Calculations on a neutral Bi interstitial in PbBi2S4 in R-3m (28-atom cell) with HSE06 yield a computed largest spacing between adjacent energy levels near the Fermi level of 0.235 eV and a computed energy separation between the highest filled and lowest empty states of 0.000 eV.

Calculations on the point defect W_Sc in AlPd5Sc2 in Pbam (1 in 8) with r²SCAN yield a mean density of states in a window of roughly ±0.4 eV centred on E_F of 0.628 states/eV per atom.